RPBE//rev-vdW-DF2 run on cyclo[CCCH2CHCHCCH2CH](ads) on Rh(111) (remark: the same calculation in rev-vdW-DF2 missed its lab check) finished: E_f (vs. CH4(g), H2(g)) = 10.68 eV